Calculated properties

Formula & Space group & Theory & Volume [Å³ per atom] \\
\hline
cubic SiSn & F-43m & GFN1-xTB (tight binding) & 27.5 \\